Computed values

LAK on r2SCAN geometries gives a metal with a share of the trapped electrons at interstitial H (charge -1; with two electrons trapped on metals) in In-Zn-O in the amorphous phase (In:Zn at. ratio 1:1) (remark: such values missed their lab check, which had only other elements; a learned potential made the glass; most sites may ionize in a larger cell; some sites aren't minima in HSE06; most sites include a lasting rearrangement of the glass; most sites are probably less stable than at charge +1) a 5-site mean of the magnitude of C_Q = eQV_zz/h for In-115 bound to 5 O of 216 MHz.
HSE06 on r2SCAN geometries predicts that the metal atom (of those within 4 Å) whose 1s level changes most at interstitial H (charge +1) in amorphous oxide with a metal composition of In:Ga:Zn = 4:1:1 (remark: such values missed their lab check, which had only other elements; a learned potential made the glass; some sites aren't minima in HSE06; some sites include a lasting rearrangement of the glass) has a site-averaged magnitude of C_Q for ¹¹⁵In (13 sites with In in that position) of 213 MHz, a smallest ¹¹⁵In NMR quadrupolar coupling magnitude C_Q among 13 sites where the atom in question is indium of 83 MHz, a largest ¹¹⁵In NMR quadrupolar coupling magnitude C_Q among 13 sites where the atom in question is indium of 336 MHz, a 1σ variation over 13 In sites in the unsigned ¹¹⁵In NMR quadrupolar coupling C_Q of 84 MHz, a 6-site mean of the magnitude of C_Q = eQV_zz/h for In-115 bound to 5 O of 248 MHz and a 7-site mean of the magnitude of C_Q = eQV_zz/h for In-115 bound to 6 O of 184 MHz.
LAK on r2SCAN geometries predicts that the nearest metal to an H on metal at an O vacancy holding two H (charge 0) in amorphous form of In$_2$O$_3$ (remark: such values missed their lab check, which had only other elements; a learned potential made the glass; some sites aren't minima in HSE06; some sites include a lasting rearrangement of the glass) has a site-averaged magnitude of C_Q for ¹¹⁵In (8 sites with In in that position) of 266 MHz, a smallest ¹¹⁵In NMR quadrupolar coupling magnitude C_Q among 8 sites where the atom in question is indium of 137 MHz, a largest ¹¹⁵In NMR quadrupolar coupling magnitude C_Q among 8 sites where the atom in question is indium of 458 MHz and a 1σ variation over 8 In sites in the unsigned ¹¹⁵In NMR quadrupolar coupling C_Q of 95 MHz.
LAK on r2SCAN geometries predicts that the nearest metal to an H on metal at interstitial H (charge -1) in amorphous In-Zn oxide (In:Zn = 2:1) (remark: such values missed their lab check, which had only other elements; a learned potential made the glass; some sites aren't minima in HSE06; most sites probably have a lower form) has a site-averaged magnitude of C_Q for ¹¹⁵In (4 sites with In in that position) of 280 MHz, a smallest ¹¹⁵In NMR quadrupolar coupling magnitude C_Q among 4 sites where the atom in question is indium of 228 MHz, a largest ¹¹⁵In NMR quadrupolar coupling magnitude C_Q among 4 sites where the atom in question is indium of 375 MHz and a 1σ variation over 4 In sites in the unsigned ¹¹⁵In NMR quadrupolar coupling C_Q of 66 MHz.
DFT-r2SCAN gives the metal atom (of those within 4 Å) whose 1s level changes most at interstitial H (charge +1) in In-Ga-O in the amorphous phase (In:Ga at. ratio 2:1) (remark: such values missed their lab check, which had only other elements; a learned potential made the glass; some sites include a lasting rearrangement of the glass) a site-averaged magnitude of C_Q for ¹¹⁵In (6 sites with In in that position) of 240 MHz, a smallest ¹¹⁵In NMR quadrupolar coupling magnitude C_Q among 6 sites where the atom in question is indium of 142 MHz, a largest ¹¹⁵In NMR quadrupolar coupling magnitude C_Q among 6 sites where the atom in question is indium of 362 MHz and a 1σ variation over 6 In sites in the unsigned ¹¹⁵In NMR quadrupolar coupling C_Q of 89 MHz.
HSE06 on r2SCAN geometries gives a metal with a share of the trapped electrons at interstitial H (charge -1; with two electrons trapped on metals) in amorphous oxide with a metal composition of In:Ga:Zn = 3:1:2 (remark: such values missed their lab check, which had only other elements; a learned potential made the glass; most sites may ionize in a larger cell; some sites aren't minima in HSE06; some sites include a lasting rearrangement of the glass; most sites are probably less stable than at charge +1) a 6-site mean of the magnitude of C_Q = eQV_zz/h for In-115 bound to 5 O of 172 MHz.
HSE06 on r2SCAN geometries predicts that a metal with a share of the trapped electrons at interstitial H (charge -1; with two electrons trapped on metals) in amorphous oxide with a metal composition of In:Ga:Zn = 2:1:3 (remark: such values missed their lab check, which had only other elements; a learned potential made the glass; some sites may ionize in a larger cell; most sites include a lasting rearrangement of the glass; most sites are probably less stable than at charge +1) has a site-averaged magnitude of C_Q for ¹¹⁵In (6 sites with In in that position) of 297 MHz, a smallest ¹¹⁵In NMR quadrupolar coupling magnitude C_Q among 6 sites where the atom in question is indium of 172 MHz, a largest ¹¹⁵In NMR quadrupolar coupling magnitude C_Q among 6 sites where the atom in question is indium of 401 MHz and a 1σ variation over 6 In sites in the unsigned ¹¹⁵In NMR quadrupolar coupling C_Q of 84 MHz.
DFT-r2SCAN predicts that the metal atom (of those within 4 Å) whose 1s level changes most at interstitial H (charge +1) in a-InGaZnO$_4$ obtained at a quenching rate of 3 K ps⁻¹ (remark: such values missed their lab check, which had only other elements; a learned potential made the glass; some sites include a lasting rearrangement of the glass) has a site-averaged magnitude of C_Q for ¹¹⁵In (15 sites with In in that position) of 247 MHz, a smallest ¹¹⁵In NMR quadrupolar coupling magnitude C_Q among 15 sites where the atom in question is indium of 139 MHz, a largest ¹¹⁵In NMR quadrupolar coupling magnitude C_Q among 15 sites where the atom in question is indium of 359 MHz, a 1σ variation over 15 In sites in the unsigned ¹¹⁵In NMR quadrupolar coupling C_Q of 63 MHz, a 7-site mean of the magnitude of C_Q = eQV_zz/h for In-115 bound to 5 O of 274 MHz and a 8-site mean of the magnitude of C_Q = eQV_zz/h for In-115 bound to 6 O of 224 MHz.
HSE06 on r2SCAN geometries predicts that a metal with a share of the trapped electrons at an O vacancy (charge 0) in amorphous In-Ga-Zn oxide (In:Ga:Zn = 1:2:1) (remark: such values missed their lab check, which had only other elements; a learned potential made the glass; some sites include a lasting rearrangement of the glass) has a site-averaged magnitude of C_Q for ¹¹⁵In (11 sites with In in that position) of 307 MHz, a smallest ¹¹⁵In NMR quadrupolar coupling magnitude C_Q among 11 sites where the atom in question is indium of 164 MHz, a largest ¹¹⁵In NMR quadrupolar coupling magnitude C_Q among 11 sites where the atom in question is indium of 407 MHz, a 1σ variation over 11 In sites in the unsigned ¹¹⁵In NMR quadrupolar coupling C_Q of 82 MHz, a 7-site mean of the magnitude of C_Q = eQV_zz/h for In-115 bound to 4 O of 330 MHz and a 3-site mean of the magnitude of C_Q = eQV_zz/h for In-115 bound to 5 O of 221 MHz.
DFT-r2SCAN predicts that a metal with a share of the trapped electrons at interstitial H (charge -1; with two electrons trapped on metals) in amorphous oxide with a metal composition of In:Ga:Zn = 1:1:2 (remark: such values missed their lab check, which had only other elements; a learned potential made the glass; some sites may ionize in a larger cell; some sites aren't minima in HSE06; most sites include a lasting rearrangement of the glass; most sites are probably less stable than at charge +1) has a 3-site mean of the magnitude of C_Q = eQV_zz/h for In-115 bound to 5 O of 176 MHz.
LAK on r2SCAN geometries predicts that a metal with a share of the trapped electrons at an O vacancy holding one H (charge -1; with two electrons trapped on metals) in amorphous oxide with a metal composition of In:Ga:Zn = 2:1:2 (remark: such values missed their lab check, which had only other elements; a learned potential made the glass; some sites may ionize in a larger cell; some sites aren't minima in HSE06; some sites include a lasting rearrangement of the glass; most sites are probably less stable than at charge +1) has a site-averaged magnitude of C_Q for ¹¹⁵In (10 sites with In in that position) of 258 MHz, a smallest ¹¹⁵In NMR quadrupolar coupling magnitude C_Q among 10 sites where the atom in question is indium of 164 MHz, a largest ¹¹⁵In NMR quadrupolar coupling magnitude C_Q among 10 sites where the atom in question is indium of 405 MHz and a 1σ variation over 10 In sites in the unsigned ¹¹⁵In NMR quadrupolar coupling C_Q of 77 MHz.
DFT-r2SCAN gives the nearest metal to an H on metal at an O vacancy holding one H (charge +1) in amorphous In-Zn oxide (In:Zn = 5:1) (remark: such values missed their lab check, which had only other elements; a learned potential made the glass) a site-averaged magnitude of C_Q for ¹¹⁵In (4 sites with In in that position) of 172 MHz, a smallest ¹¹⁵In NMR quadrupolar coupling magnitude C_Q among 4 sites where the atom in question is indium of 145 MHz, a largest ¹¹⁵In NMR quadrupolar coupling magnitude C_Q among 4 sites where the atom in question is indium of 197 MHz and a 1σ variation over 4 In sites in the unsigned ¹¹⁵In NMR quadrupolar coupling C_Q of 26 MHz.
DFT-r2SCAN predicts that the nearest metal to an H on metal at an O vacancy holding one H (charge +1) in amorphous oxide with a metal composition of In:Ga:Zn = 5:1:6 (remark: such values missed their lab check, which had only other elements; a learned potential made the glass) has a site-averaged magnitude of C_Q for ¹¹⁵In (4 sites with In in that position) of 305 MHz, a smallest ¹¹⁵In NMR quadrupolar coupling magnitude C_Q among 4 sites where the atom in question is indium of 199 MHz, a largest ¹¹⁵In NMR quadrupolar coupling magnitude C_Q among 4 sites where the atom in question is indium of 430 MHz and a 1σ variation over 4 In sites in the unsigned ¹¹⁵In NMR quadrupolar coupling C_Q of 113 MHz.
LAK on r2SCAN geometries predicts that the metal atom (of those within 4 Å) whose 1s level changes most at interstitial H (charge +1) in amorphous oxide with a metal composition of In:Ga:Zn = 2:1:1 (remark: such values missed their lab check, which had only other elements; a learned potential made the glass; some sites include a lasting rearrangement of the glass) has a site-averaged magnitude of C_Q for ¹¹⁵In (17 sites with In in that position) of 252 MHz, a smallest ¹¹⁵In NMR quadrupolar coupling magnitude C_Q among 17 sites where the atom in question is indium of 117 MHz, a largest ¹¹⁵In NMR quadrupolar coupling magnitude C_Q among 17 sites where the atom in question is indium of 361 MHz, a 1σ variation over 17 In sites in the unsigned ¹¹⁵In NMR quadrupolar coupling C_Q of 75 MHz, a 9-site mean of the magnitude of C_Q = eQV_zz/h for In-115 bound to 5 O of 262 MHz and a 8-site mean of the magnitude of C_Q = eQV_zz/h for In-115 bound to 6 O of 240 MHz.
DFT-r2SCAN gives a metal with a share of the trapped electrons at interstitial H (charge -1; with two electrons trapped on metals) in In-Zn-O in the amorphous phase (In:Zn at. ratio 1:5) (remark: such values missed their lab check, which had only other elements; a learned potential made the glass; most sites may ionize in a larger cell; some sites include a lasting rearrangement of the glass; most sites are probably less stable than at charge +1) a site-averaged magnitude of C_Q for ¹¹⁵In (5 sites with In in that position) of 233 MHz, a smallest ¹¹⁵In NMR quadrupolar coupling magnitude C_Q among 5 sites where the atom in question is indium of 115 MHz, a largest ¹¹⁵In NMR quadrupolar coupling magnitude C_Q among 5 sites where the atom in question is indium of 322 MHz and a 1σ variation over 5 In sites in the unsigned ¹¹⁵In NMR quadrupolar coupling C_Q of 97 MHz.
HSE06 on r2SCAN geometries gives the nearest metal to an H on metal at an O vacancy holding one H (charge -1; with two electrons trapped on metals) in amorphous In-Ga-Zn oxide (In:Ga:Zn = 3:2:1) (remark: such values missed their lab check, which had only other elements; a learned potential made the glass; most sites may ionize in a larger cell; some sites include a lasting rearrangement of the glass; most sites are probably less stable than at charge +1) a site-averaged magnitude of C_Q for ¹¹⁵In (4 sites with In in that position) of 253 MHz, a smallest ¹¹⁵In NMR quadrupolar coupling magnitude C_Q among 4 sites where the atom in question is indium of 117 MHz, a largest ¹¹⁵In NMR quadrupolar coupling magnitude C_Q among 4 sites where the atom in question is indium of 394 MHz and a 1σ variation over 4 In sites in the unsigned ¹¹⁵In NMR quadrupolar coupling C_Q of 131 MHz.
LAK on r2SCAN geometries gives a metal with a share of the trapped electrons at an O vacancy (charge 0) in amorphous In-Ga-Zn oxide (In:Ga:Zn = 3:1:1) (remark: such values missed their lab check, which had only other elements; a learned potential made the glass; some sites may ionize in a larger cell; some sites include a lasting rearrangement of the glass) a site-averaged magnitude of C_Q for ¹¹⁵In (20 sites with In in that position) of 232 MHz, a smallest ¹¹⁵In NMR quadrupolar coupling magnitude C_Q among 20 sites where the atom in question is indium of 130 MHz, a largest ¹¹⁵In NMR quadrupolar coupling magnitude C_Q among 20 sites where the atom in question is indium of 441 MHz, a 1σ variation over 20 In sites in the unsigned ¹¹⁵In NMR quadrupolar coupling C_Q of 85 MHz, a 15-site mean of the magnitude of C_Q = eQV_zz/h for In-115 bound to 4 O of 227 MHz and a 3-site mean of the magnitude of C_Q = eQV_zz/h for In-115 bound to 5 O of 164 MHz.
DFT-r2SCAN predicts that a metal with a share of the trapped electrons at an O vacancy (charge 0) in In-Zn-O in the amorphous phase (In:Zn at. ratio 1:2) (remark: such values missed their lab check, which had only other elements; a learned potential made the glass; some sites may ionize in a larger cell; some sites aren't minima in HSE06; some sites include a lasting rearrangement of the glass) has a 3-site mean of the magnitude of C_Q = eQV_zz/h for In-115 bound to 5 O of 143 MHz.